We ran LDA on trigonal WMoSe3Te in #156 (-2.4% (0001) biaxial strain) and found that its electron effective mass is 0.57 m_e.

When rhombohedral scandium gallium aluminum oxide ScGa2AlO6 in #146 (R3 chemical order, 54% hetero-pairs) is calculated with revPBE, the electron effective mass is 0.38 m_e.

We ran PBE+D4 on hexagonal In2SeS in #187 and found that its electron effective mass is 0.09 m_e.

We ran rev-vdW-DF2 on monoclinic MnPO3 in #12 and found that its electron effective mass is 2.36 m_e.

When trigonal MgZnPI in #156 (at p = 2 GPa) is calculated with r²SCAN, the electron effective mass is 0.22 m_e.

We ran PBE on monoclinic SnMgGe2N4 in #8 (+2.4% biaxial (001) strain at constant perpendicular cell length) (remark: doubtful: the k-points may have missed a band edge, or a crossing of bands) and found that its electron effective mass is 0.57 m_e.

We ran LDA on tetragonal scandium gallium yttrium nitride Sc2Ga2YN5 in #119 and found that its electron effective mass is 0.81 m_e.

When tetragonal scandium tantalum niobium oxide Sc2TaNbO8 in #82 (-3% (001) biaxial strain) is calculated with r²SCAN, the electron effective mass is 3.11 m_e.

We ran PBEsol on tetragonal indium gallium yttrium nitride In2GaYN4 in #82 and found that its electron effective mass is 0.22 m_e.

We ran PBE on tetragonal Ga5PAs4 in #82 and found that its electron effective mass is 0.06 m_e.

When triclinic Al5GaAs4Sb2 in #1 (+2% biaxial (100) strain at constant perpendicular cell length) is calculated with LDA, the electron effective mass is 0.05 m_e.

We ran TASK on rhombohedral HgZnSeTe in #160 and found that its electron effective mass is 0.06 m_e.

When rhombohedral indium gallium phosphide InGa4P5 in #160 is calculated with LDA (remark: doubtful), the electron effective mass is 0.19 m_e.

When orthorhombic MgCd3S2Se2 in #38 (+2.4% biaxial (010) strain at constant perpendicular cell length) is calculated with r²SCAN, the electron effective mass is 0.15 m_e.

We ran PBE+D3(BJ) on monoclinic rubidium thallium bismuth oxide RbTlBi2O4 in #5 (remark: doubtful: the k-points may have missed a band edge, or a crossing of bands) and found that its electron effective mass is 0.61 m_e.

We ran r²SCAN on tetragonal calcium titanium lead oxide Ca2TiPbO6 in #123 and found that its electron effective mass is 0.24 m_e.

When trigonal Mo2SSe2Te in #156 is calculated with PBE+D3(BJ), the electron effective mass is 0.59 m_e.

When orthorhombic magnesium cadmium zinc sulfide MgCdZn2S4 in #38 (+1.2% (010) biaxial strain) is calculated with PBEsol, the electron effective mass is 0.17 m_e.

We ran r²SCAN on cubic Cd2MnSiO6 in #225 (remark: not the ground state) and found that its electron effective mass is 0.67 m_e.

When K5PS4Cl2 in Amm2 (on the lattice of Ag5PS4Cl2) is calculated with r²SCAN, the electron effective mass is 0.91 m_e.

We ran PBE on rhombohedral lutetium aluminum oxide LuAl3O6 in #146 and found that its electron effective mass is 0.38 m_e.

When monoclinic yttrium scandium indium nitride YScIn2N4 in #8 (under +4.5% shear between [001] and [010]) is calculated with PBEsol, the electron effective mass is 0.16 m_e.

Experimentally, unstrained SiC (15R, R3m) has an electron mass of 1 m_e. We ran PBEsol on 15R-SiC in R3m (+1% biaxial strain in the (0001) plane, other dimensions held) and found that its electron effective mass is 0.34 m_e.

When monoclinic SnGe7SSe7 in #6 (uniaxial [001] strain of +0.75%) is calculated with optB88-vdW (remark: doubtful), the electron effective mass is 0.31 m_e.

When tetragonal HfSnC2O8 in #119 (at p = 1.5 GPa) is calculated with PW91 (remark: doubtful), the electron effective mass is 0.87 m_e.

We ran PBE+D3(BJ) on monoclinic copper gallium chloride CuGaCl4 in #10 and found that its electron effective mass is 0.68 m_e.

When rhombohedral Mg2TiGeO6 in #146 is calculated with PBEsol, the electron effective mass is 1.37 m_e.

We ran r²SCAN on rhombohedral GaBAsP in #160 and found that its electron effective mass is 0.31 m_e.

When monoclinic Al4SeS3 in #6 is calculated with PBEsol, the electron effective mass is 0.94 m_e.

We ran LAK on a 2D form of magnesium aluminium hydride (under an in-plane biaxial strain of +1.5%) and found that its electron effective mass is 0.40 m_e.

We ran LDA on cubic perovskite cesium strontium trifluoride and found that its electron effective mass is 0.45 m_e.

We ran r²SCAN on monoclinic SiGe5N8 in #6 and found that its electron effective mass is 0.29 m_e.